Calculations on the (152) facet of LiN5Ta3Ti in C2 with r2SCAN yield a surface energy of 2.32 J/m2.

Calculations on the (100) facet of AgCO3 in Cmcm with r2SCAN yield a surface energy of 0.11 J/m2.

Calculations on the (111) facet of F8S in C2/c with r²SCAN+rVV10 yield a surface energy of 0.09 J/m2.

Calculations on the (10-11) facet of Ba6F6O6W in R-3 with r²SCAN+rVV10 yield a surface energy of 0.67 J/m2.

With r²SCAN+rVV10, we obtain for the (115) facet of CF6O2Te in P-1 a surface energy of 0.12 J/m2.

With r2SCAN, we obtain for the (100) facet of LaNbO4 in Cmc2_1 a surface energy of 1.03 J/m2.

With r2SCAN, we obtain for the (0001) facet of HfN16NaSi8W3 in P-6m2 a surface energy of 0.26 J/m2.

With r2SCAN, we obtain for the (310) facet of Ca4Ga12Ir in Im-3m a surface energy of 0.81 J/m2.

Calculations on the (111) facet of Ca5F5O7WY in P1 with r²SCAN+rVV10 yield a surface energy of 0.81 J/m2.

Calculations on the (110) facet of Bi3SbTe2 in C2/c with r²SCAN+rVV10 yield a surface energy of 0.30 J/m2.

With r2SCAN, we obtain for the (010) facet of CaO8Sc4Y in Pmn2_1 a surface energy of 1.12 J/m2.

Calculations on the (001) facet of DyNa2O6Re in P2_1/c with r2SCAN yield a surface energy of 0.94 J/m2.

With r²SCAN+rVV10, we obtain for the (111) facet of AlCs4In3Te8 in Cc a surface energy of 0.32 J/m2.

With r²SCAN+rVV10, we obtain for the (10-13) facet of BFS in P3c1 (remark: may be polar) a surface energy of 0.33 J/m2.

Calculations on the (101) surface of TaNb11Si11B in P1 with r2SCAN yield a surface energy of 1.61 J/m2.

With r2SCAN, we obtain for the (0001) facet of N2O2RbScZr2 in R3m a surface energy of 0.23 J/m2.